crystal  symmetry  theory  result
K6I3Br2Cl  C2/m  r2SCAN+rVV10  atomic volume 38.0 Å^3/atom
orthorhombic Al3Ga8Y3  #71  r2SCAN  shortest Ga–Ga bond length 2.50 Å; shortest Ga–Al bond length 2.62 Å; shortest Y–Ga bond length 3.06 Å